DFT results

| Formula | System | Theory | Remark | Log10 of the defect's own diffusion coefficient in cm²/s at 300 °C (along [001]) | Log10 of the surface mass-transport diffusivity δD in cm³/s at 100 °C (along [001], stoichiometric crystal) | Log10 of the surface mass-transport diffusivity δD in cm³/s at 300 °C (along [001], stoichiometric crystal) | Log10 of the surface mass-transport diffusivity δD in cm³/s at 400 °C (along [001], stoichiometric crystal) |
|---|---|---|---|---|---|---|---|
| vacancy left by removing one Ti atom from the Si/Ti-terminated (010) surface of FeB-type TiSi | unreconstructed surface | PBEsol + transition-state theory with r2SCAN vibrations | the same calculation in r2SCAN missed its lab check on pure metals' adatoms; this ideal face wouldn't be stable in equilibrium | -16.4 | -39.8 | -28.9 | -25.9 |